Calculated properties

BEEF-vdW (Quantum ESPRESSO) predicts that O<sub>2</sub> on +2%-strained Pt(111) at an oxygen coverage of 3/8 ML (oxygen located away from the pair) has an activation barrier for dissociation of O<sub>2</sub> of 0.22 eV, a dissociative chemisorption energy ΔE<sub>diss</sub> of O<sub>2</sub> of -0.92 eV and a work function of the surface without the incoming O<sub>2</sub> of 6.23 eV.